First-principles data

DFT-r2SCAN predicts that Be4IBrF6 (space group Cm, #8) has a ΔEf of -2.83 eV atom⁻¹.
DFT-r2SCAN predicts that Bi4Ti3O12 (space group R3) has a net spin moment of 0.00 μB/atom.
DFT-PBEsol predicts that NdGaSb2 (space group I-42d, #122) has a mean linear thermal expansion coefficient at 300 K (full QHA, PBEsol) of 12.6 10⁻⁶/K and a magnitude ratio of negative to positive mode contributions to the CTE at 300 K (PBEsol) of 1 %.
DFT-r2SCAN predicts that Be2BrF3 (space group C2, #5) has a total (electronic + ionic) dielectric constant used for polaron modeling of 4.0.
r2SCANh predicts that HoCuSnCl6 (space group R3, #146) (remark: 4f levels left out) has a calculated minimum direct energy gap of 3.61 eV.
r2SCAN+rVV10 gives SnSb2Te3I2 (space group R-3m) an average volume per atom of 35.8 Å3/atom.
PBEsol, harmonic predicts that BaAg2As2 (space group I4/mmm, #139) (element: Ba) has a PBEsol frequency of the lowest zone-center optical mode (imaginary given as negative) of -21 cm^-1, a PBEsol maximum zone-center phonon frequency without the nonanalytic term of 174 cm^-1, a min ωph(q) over cell-doubling q (PBEsol, < 0 if imaginary) of -26 cm^-1, a PBEsol frequency of the most unstable phonon mode (negative, or 0 if no mode is unstable) of -26 cm^-1 and a PBEsol highest phonon frequency ω_max of 174 cm^-1.
r2SCAN+rVV10 gives CsYHgSe3 (space group Cmcm, #63) an electron effective mass of 0.30 m_0.
DFT-HSE06 predicts that WSF4 (space group I4mm) has a calculated bandgap of 4.66 eV.
DFT-HSE06 predicts that Ba2TiSnO6 (space group Fm-3m, #225) has a calculated minimum direct energy gap of 4.63 eV, a ρ_calc of 6.72 g/cm3 and a decomposition energy (negative if stable) of -1 meV/atom.
DFT-r2SCAN predicts that Sn4As3 (space group R-3m) has a r2SCAN superconducting coherence length in the clean limit of 950 nm, a clean-limit London penetration depth (r2SCAN) of 49 nm, a r2SCAN product λ⟨ω²⟩ of EPC constant and mean square phonon frequency of 94 meV² and a r2SCAN logarithmically averaged phonon energy ħω_log of 11.5 meV.
DFT-r2SCAN predicts that SrPdIn2 (space group Cmcm, #63) has a net spin moment of 0.00 μB/atom.
DFT-r2SCAN predicts that KBeSb (space group P-6m2) (temperature: 300, grain: 50) has a highest principal lattice thermal conductivity (LTC) at 300 K from an r2SCAN phonon BTE calculation of 11.58 W/(m K), an average lattice thermal conductivity κL at 300 K without isotope scattering (Boltzmann transport equation, r2SCAN) of 8.53 W/(m K), a fractional four-phonon contribution to the inverse lifetime of heat-carrying phonons at 300 K from Boltzmann transport theory at the r2SCAN level of 26 %, a cutoff MFP giving half of the total lattice thermal conductivity at 300 K by the BTE with the r2SCAN meta-GGA of 38.7 nm and a fraction of bulk lattice thermal conductivity retained at a grain size of 50 nm at 300 K (r2SCAN) of 50 %.
DFT-HSE06 predicts that SrCu2GeSe4 (space group Ama2) has a calculated bandgap of 1.81 eV.
PET-OMAD, quasi-harmonic to first order (on a structure that the potential relaxed and DFT didn't) gives Pd3Tl2Se2 (space group R-3m) an αL (directional avg., 300 K, ML potential) of 23.8 10⁻⁶/K, a thermodynamic Grüneisen parameter at 300 K computed with a machine-learned interatomic potential of 2.21, a linear thermal expansion coefficient along the a axis at 300 K from a machine-learning potential of 12.0 10⁻⁶/K, an αb (300 K, MLIP) of 12.0 10⁻⁶/K and a MLIP-predicted c-axis CTE at 300 K of 47.3 10⁻⁶/K.
DFT-r2SCAN predicts that Ir3Zn2Ge (space group P-62m, #189) has a net spin moment of 0.00 μB/atom.
r2SCANh predicts that ordered Hg0.5Zn0.5Se (space group P-4m2, #115) has a net spin moment of 0.00 μB/atom.
HSE06 with spin-orbit coupling predicts that PtI4 (space group C2/c, #15) has a bandgap calculated using HSE06 with SOC of 0.72 eV, an E_inv (HSE06, negative for inverted bands) of 1.19 eV and a topological gap (HSE06) of 0.00 eV.
DFT-PBE predicts that PdPo2 (space group P-3m1, #164) has an average volume per atom of 28.1 Å3/atom.
DFT-r2SCAN predicts that 1T'-TaTe2 has a majority-minus-minority spin polarisation of the current of 0.0 %, a lowest plasma frequency ωp along any direction of 1.42 eV, a ħω_p (largest principal component) of 3.50 eV, a resistivity–MFP product of 38.6 10⁻¹⁶ Ω m², a product of bulk resistivity and mean free path along the most favourable axis of 18.7 10⁻¹⁶ Ω m² and a ρλ figure of merit along the least favorable axis of 86.3 10⁻¹⁶ Ω m².
DFT-r2SCAN predicts that Y3MgAg4 (space group Im-3m, #229) has a net spin moment of 0.00 μB/atom.
DFT-PBEsol gives Ta2WRu (space group Fm-3m, #225) an electrical resistivity of a square nanowire 8 nm wide at 300 K (with SOC) of 40.9 micro-ohm cm.
DFT-r2SCAN gives Pa3Pt2P3 (space group R3m, #160) a net spin moment of 0.00 μB/atom.
DFT-r2SCAN predicts that NaZnVO4 (space group Pc, #7) has a ΔEf of -2.24 eV atom⁻¹.
HSE06, of the electrons alone, at long wavelengths predicts that Rb2GeF6 (space group P-3m1, #164) has a Δn of 0.015 and a refraction index of 1.407. When Rb2GeF6 (phase not stated) is measured, the refractive index is 1.3898 (at 589 nm, least principal value).
DFT-r2SCAN predicts that RbBiF4 (space group Cmc21, #36) has a calculated bandgap of 4.49 eV.
Boltzmann equation in PET-MAD (on a structure that the potential relaxed and DFT didn't) predicts that SrTa2S4 (space group Imm2) (temperature: 300) has a mean lattice thermal conductivity κL at 300 K (BTE, machine learning potential) of 8.00 W/(m K), a κL along the highest-κL direction (BTE, MLIP, 300 K) of 12.50 W/(m K), a lowest principal lattice thermal conductivity (LTC) at 300 K from a phonon BTE calculation with a machine learning potential (MLP) of 3.40 W/(m K), a ratio of largest to smallest principal lattice thermal conductivity at 300 K from the phonon Boltzmann equation with a machine-learnt potential of 3.63, a Tr(κL)/3 of the isotope-pure crystal at 300 K from the phonon Boltzmann equation with an ML interatomic potential of 8.20 W/(m K) and an average fractional linewidth Γ/ω at T = 300 K from the phonon BTE with an ML potential of 0.8 %.
r2SCAN+rVV10 gives KNa2BP2 (space group P42/mnm, #136) a net spin moment of 0.00 μB/atom.
r2SCAN+rVV10, an upper bound gives SbI3Br2Cl6 (space group P-1) a potential well depth ΔE of the polar state of 0.0 meV/atom and a polarisation reversal barrier of 0.0 meV/atom.
DFT-PBEsol gives L12 LuAl3 a bulk resistivity at room temperature of 7.4 micro-ohm cm.
a calculation of effective masses (r2SCAN on HSE06+D3's structure, without spin-orbit coupling) gives CdI2-type SnSe2 a lowest hole effective mass in any crystal direction of 0.30 m_0, an effective hole mass mh* along the direction of largest mass of 1.45 m_0, a splitting between the top two valence bands at the VBM of 0.62 eV, a minimum interband spacing to the next-higher band over near-edge electron states of 3.51 eV, a minimum VB1–VB2 splitting over states near the VBM of 0.09 eV and a larger of the average electron and hole effective masses in r2SCAN of 0.63 m_0.
DFT-HSE06 gives RbNaZn2P2 (space group Pmma, #51) a calculated minimum direct energy gap of 1.36 eV.